{"compound": "GaTeI", "space_group": "#14", "method": "r2SCAN+rVV10", "V_zz at the I nucleus [×10²¹ V/m²]": 57.1, "iodine electric field gradient (EFG) asymmetry parameter": 0.09, "absolute value of the nuclear quadrupole coupling constant of iodine [MHz]": 950, "frequency of the uppermost I NQR line [MHz]": 284}
{"compound": "KMg3In2", "space_group": "Immm", "method": "r2SCAN", "E_f [eV/atom]": -0.14}